First-principles data

Task: estimate the HSE06 result for Lu3CN (No. 12).
Answer: E_f -0.96 eV per atom

Q: What does r²SCAN+U give for strontium hexaferrite (SrFe12O19) (No. 194)?
A: The E_f is -1.80 eV per atom.

Task: estimate the PBE result for the rubidium lead bromide Rb2PbBr6 (No. 225).
Answer: E_f -1.08 eV per atom

Q: What does r2SCAN give for CsOs(PO4)2 (No. 12)?
A: The E_f is -2.02 eV per atom.

Q: What does r2SCAN give for the magnesium hafnium titanium oxide Mg2HfTiO6 (No. 146)?
A: The E_f is -3.35 eV per atom.

Q: What does r²SCAN+U give for lithium indium oxide (LiInO2) (No. 166)?
A: The E_f is -2.00 eV per atom.

Q: What does PBE give for the Sr-La-Pt compound SrLa2Pt2 (No. 127)?
A: The E_f is -0.87 eV per atom.

Task: estimate the HSE06 result for lutetium monoxide (LuO) (No. 225).
Answer: E_f -2.60 eV per atom

Task: estimate the r2SCAN result for Mn4Co8Sn3Sb (Pm-3m).
Answer: E_f -0.15 eV per atom

Task: estimate the r²SCAN+rVV10 result for the radium cadmium arsenide Ra2CdAs2 (No. 36).
Answer: E_f -1.03 eV per atom

Q: What does r2SCAN give for Sr2Ca3Mn3O12 (I4mm)?
A: The E_f is -2.49 eV per atom.

Task: estimate the r2SCAN result for the strontium iron zinc hydride SrFeZn2H8 (No. 164).
Answer: E_f -0.19 eV per atom

Q: What does r2SCAN give for ureyite (NaCrSi2O6)?
A: The E_f is -2.77 eV per atom.

As measured, Mn(IO3)2 (phase not stated) has a formation enthalpy of -669.44 kJ/mol.
Q: What does r2SCAN give for manganese(II) iodate (Mn(IO3)2) (No. 4)?
A: The E_f is -0.73 eV per atom.

Q: What does PBE give for the Os-Ga compound OsGa (No. 221) (no spin)?
A: The E_f is 0.12 eV per atom.

Task: estimate the r2SCAN result for MnCoB (P-62m).
Answer: E_f -0.37 eV per atom